| compound | symmetry | case | functional | calculated smallest direct gap [eV] |
|---|---|---|---|---|
| BiNbS₂Se₂ | Pm, #6 | nanosheet, 2 ML | HSE06 | 0.667 |
| cubic caesium hexafluoroaluminate | Fm-3m, #225 | - | PBE0@PBE | 9.465 |
| ordered Ga₀.₄Al₀.₆P₀.₂As₀.₈ | I-4m2, #119 | - | PBE | 1.325 |
| hexagonal-diamond germanium (11-20) | - | H-capped slab of thickness 8.0 Å | PBEsol+D3(BJ) | 1.857 |